{"formula": "NaIrH₂Cl₈", "sg": "C2/m, monoclinic", "xc": "r2SCAN+rVV10", "average Bader volume per Na atom [Å3]": 9.3, "average Bader volume per Ir atom [Å3]": 13.4, "average Bader volume per H atom [Å3]": 3.8, "average Bader volume per Cl atom [Å3]": 29.3}
{"formula": "CsCd₂Zn₂As₃", "sg": "P4mm, tetragonal", "xc": "r2SCAN+rVV10", "average net Bader charge per Cs atom [e]": 0.77, "average net Bader charge per Cd atom [e]": 0.47, "average net Bader charge per Zn atom [e]": 0.58, "average net Bader charge per As atom [e]": -0.96}
{"formula": "V₃TeCl₇", "sg": "P3m1, trigonal", "xc": "r2SCAN+U+rVV10", "formation energy per atom [eV/atom]": -1.29}
{"formula": "NaV6O11", "sg": "Cmc21", "xc": "r2SCAN+U", "formation energy per atom [eV/atom]": -2.47}
{"formula": "Rb₃KIn₂Br₆", "sg": "C2/m, monoclinic", "xc": "r2SCAN+rVV10", "energy separation between the two highest valence bands [eV]": 0.00}
{"formula": "Hf₃Zr₂As₂", "sg": "C2/m, monoclinic", "xc": "DFT-r2SCAN", "average Bader volume per Hf atom [Å3]": 19.6, "average Bader volume per Zr atom [Å3]": 17.8, "average Bader volume per As atom [Å3]": 23.5}
{"formula": "C₈H₁₅F₆N₂P", "sg": "P2₁/m, monoclinic", "xc": "r2SCAN+rVV10", "hole effective mass along the b axis [m0]": 13, "hole mass parallel to the c-axis [m0]": 39}
{"formula": "Nb₄VW₅", "sg": "P4/mmm, tetragonal", "xc": "DFT-r2SCAN", "width of the photon-energy range with hyperbolic dispersion [eV]": 0.00, "⟨ε2^inter⟩ (800–2500 nm)": 28}
{"formula": "Hf₂ZrO", "sg": "Cc, monoclinic", "xc": "DFT-r2SCAN", "formation energy per atom [eV/atom]": -1.48}
{"formula": "La₂ScAu₃Ga₄", "sg": "P4̄m2, tetragonal", "xc": "DFT-r2SCAN", "modulus of elasticity in shear [GPa]": 35.3, "E-modulus [GPa]": 93.8, "negative ratio of transverse to axial strain": 0.33, "ρ [g/cm3]": 9.24, "bulk modulus of elasticity [GPa]": 92.0, "universal elastic anisotropy index": 0.24}
{"formula": "La₂MnFeO₆", "sg": "C2/m, monoclinic", "xc": "r2SCAN+U", "electron effective mass along [010] [m0]": 1.1, "electron effective mass along [001] [m0]": 1.8}
{"formula": "K₂WBr₆", "sg": "I4/m, tetragonal", "xc": "r2SCAN+U+rVV10", "V/N [Å³/atom]": 30.6}
{"formula": "La₆InGe₂S₁₄", "sg": "P3, trigonal", "xc": "DFT-r2SCAN", "ħω_p [eV]": 0.77, "square root of the mean-square Fermi velocity [×10⁵ m/s]": 1.87, "λ × ρ0 [×10⁻¹⁶ Ω m²]": 160, "minimum plasma energy ħω_p [eV]": 0.44, "largest intraband plasma frequency [eV]": 1.18, "product of resistivity and electron mean free path along the most favourable axis [×10⁻¹⁶ Ω m²]": 67.4}
{"formula": "Y₂Pt₃ZnGe₄", "sg": "P4̄m2, tetragonal", "xc": "DFT-r2SCAN", "D(EF) with spin-orbit interaction [per eV per atom]": 0.28}
{"formula": "C₁₀H₁₂O₃", "sg": "P1̄, triclinic", "xc": "r2SCAN+rVV10", "energy above the convex hull [meV atom⁻¹]": 156, "atomisation energy per atom [eV/atom]": 4.85, "ρ [g/cm3]": 1.37}
{"formula": "Cs3Cr2O8H", "sg": "C2/c", "xc": "DFT-r2SCAN", "Vzz(Cr) [×10²¹ V/m²]": 2.21, "(Vxx − Vyy)/Vzz at the Cr site": 0.03, "magnitude of CQ(Cr) [MHz]": 8.01, "highest zero-field quadrupole resonance frequency of the Cr nuclei [MHz]": 4.00, "Vzz(H) [×10²¹ V/m²]": 0.51, "(Vxx − Vyy)/Vzz at the H site": 0.23}
{"formula": "Pa₂Ru₆P", "sg": "Fm3̄m, cubic", "xc": "DFT-r2SCAN", "Re εr at 633 nm wavelength": 6.3, "imaginary part of the dielectric constant at a wavelength of 633 nm": 23}
{"formula": "VTeSe", "sg": "P1̄, triclinic", "xc": "r2SCAN+rVV10", "average net Bader charge per V atom [e]": 1.26, "average net Bader charge per Te atom [e]": -0.48, "average net Bader charge per Se atom [e]": -0.78}
{"formula": "Y₃Au₄Zn₄", "sg": "Immm, orthorhombic", "xc": "DFT-r2SCAN", "ħω_p [eV]": 4.75, "square root of the mean-square Fermi velocity [×10⁵ m/s]": 6.00, "λ × ρ0 [×10⁻¹⁶ Ω m²]": 13.7, "minimum plasma energy ħω_p [eV]": 3.68, "largest intraband plasma frequency [eV]": 5.24, "product of resistivity and electron mean free path along the most favourable axis [×10⁻¹⁶ Ω m²]": 11.0}
{"formula": "La₄CuSn₈", "sg": "Pmm2, orthorhombic", "xc": "DFT-r2SCAN", "K0 [GPa]": 57}
{"formula": "Ba₂Pt₆ZnAs", "sg": "C2/m, monoclinic", "xc": "DFT-r2SCAN", "ε″ (interband, 0.5 eV)": 29, "ε″ (interband, 0.75 eV)": 25, "ε″ (interband, 1 eV)": 22, "ε″ (interband, 1.25 eV)": 20, "ε″ (interband, 1.5 eV)": 19, "ε″ (interband, 2 eV)": 20}
{"formula": "ZrMn₆GaGe₅", "sg": "P6̄m2, hexagonal", "xc": "DFT-r2SCAN", "modulus of elasticity in shear [GPa]": 100, "E-modulus [GPa]": 242, "negative ratio of transverse to axial strain": 0.21, "ρ [g/cm3]": 7.66, "bulk modulus of elasticity [GPa]": 138, "universal elastic anisotropy index": 0.05}
{"formula": "C17H14BrFO2S", "sg": "P-1", "xc": "r2SCAN+rVV10", "energy separation between the two highest valence bands [eV]": 0.00}
{"formula": "CuZnW₂O₈", "sg": "P1, triclinic", "xc": "DFT-r2SCAN", "computed bandgap energy [eV]": 1.19}